formula	space group	system	theory	result
monoclinic Cu2RhO5	No. 15	(20-1) surface	r²SCAN	E_surf 1.03 J/m^2
orthorhombic Fe4Ni5Zn	No. 47	(015) surface	r²SCAN	electron work function 4.87 eV